{"compound": "alpha-Sn(110)", "space_group": "Fd3̄m, #227", "system": "H-terminated 11.8 Å slab", "method": "GGA-PBE", "E_vac − E_CBM [eV]": 4.46}
{"compound": "Ga4Se3S", "space_group": "Cm", "system": "sheet, 4 layers", "method": "HSE06@PBE", "remark": "doubtful", "E_vac − E_CBM [eV]": 3.45}
{"compound": "HfSnS4", "space_group": "P21", "system": "(100) surface, 6.2 Å film", "method": "HSE06@PBE", "E_vac − E_CBM [eV]": 4.81}
{"compound": "ferroelectric LiNbO₃(112̄0)", "space_group": "R3c, #161", "system": "film 5.1 angstroms in thickness", "observed": "LiNbO3 (R3c): electron affinity = 1.5 eV", "method": "HSE06@PBE", "E_vac − E_CBM [eV]": 1.95}